Calculated properties

According to r2SCAN+rVV10, the band of the bend of OH bonded to Si (mixed with the Si-O stretch of OH bonded to Si; motion of the slab's own bonds; 2 modes per cell) at the reacting site before the step O-HfI3* + H2O → O-HfI2(OH)* + HI (earlier: HfI4 binds at O-H and loses I as HI) on α-cristobalite SiO2(101) with 4.9 single silanols per nm² (1.6 nm² cell) (remark: such values missed their lab check in r2SCAN+rVV10) has a harmonic wavenumber (intensity-weighted mean) of 872 cm-1.